Simulation summary

LDA predicts that a perovskite superlattice with SrTiO3 and BaZrO3 layered parallel to the (111) plane (1 and 1 cation planes in turn, stress-free) (remark: not checked against measurements) has a total energy minus the combined energy of 0.5 SrTiO3 and 0.5 BaZrO3, each in the perovskite structure of 132.5 meV per formula unit.